First-principles data

Compound & Space group & Case & Theory & ΔE_f [eV atom⁻¹] & lab value \\
\hline
BaNH & I4mm & - & r2SCAN+rVV10 & -0.8 & BaNH (Fm-3m): formation enthalpy -53.8 kcal/mol (298 K) \\
TaTe3 & P21/m & - & r2SCAN+rVV10 & -0.3 & - \\
K2AgNbS4 & Fddd & - & r2SCAN+rVV10 & -1.2 & - \\
LiYGe & P-62m & - & r2SCAN & -0.8 & - \\
Na2Te3 & Immm & - & r2SCAN+rVV10 & -0.7 & - \\
NaAu(SH)2 & C2 & - & r2SCAN & -0.5 & - \\
MgAl2P2 & P63/mmc & - & r2SCAN & -0.6 & - \\
Na5CaO2 & R-3m & - & r2SCAN & -1.2 & - \\
Ag6GaO2 & P-3m1 & non-spin-polarized & r2SCAN & -0.6 & - \\
Ba3W2O9 & R-3m & - & r2SCAN & -2.9 & - \\
NbSb & P-6m2 & - & r2SCAN+rVV10 & -0.3 & - \\
LaNiAs & P-6m2 & - & r2SCAN & -1.2 & - \\
YMgIn & P-62m & - & r2SCAN & -0.5 & - \\
TlPbTeI & Ama2 & - & r2SCAN+rVV10 & -0.6 & - \\
ZrO2 & Pnma & - & PBE & -3.4 & ZrO2 (phase not stated): formation enthalpy -1098.2 kJ/mol \\
B2O3 & P32 & - & r2SCAN+rVV10 & -2.5 & B2O3 (hexagonal, P3121): formation enthalpy -1272.8 kJ/mol (298 K) \\